DFT results

crystal	symmetry	system	functional	remark	result
hafnium(IV) oxide (HfO2)	Pca2_1	Si-for-Hf substitution complexed with a Ti-for-Hf substitution, charge -3, spin 3/2, about C1 symmetry, nucleus: O with 3 Hf at 2.08 to 2.14 Å, 5.76 Å from the atom with the most spin	DD-PBE0 on HSE06 geometries	a state with opposed spins is lower; the ground state is unsure; the electron may be partly the host's own	isotropic hyperfine parameter a for ¹⁷O -14.7 MHz; anisotropic ¹⁷O hyperfine coupling constant b (A∥ = a + 2b) -1.43 MHz; ¹⁷O quadrupole coupling constant -1.38 MHz; ∫(ρ↑ − ρ↓) dV over the atom's Voronoi cell 0.049 electrons
theta-aluminum(III) oxide	-	H interstitial complexed with the H interstitial, charge -1, spin 1/2, about C1 symmetry, nucleus: O with 3 Al at 1.77 to 1.88 Å, 2.26 Å from the atom with the most spin	r2SCAN on HSE06 geometries	this charge is never the stable one; in a test radical the isotropic part was over 25% off the all-electron value	isotropic hyperfine parameter a for ¹⁷O -38.4 MHz; anisotropic ¹⁷O hyperfine coupling constant b (A∥ = a + 2b) -6.85 MHz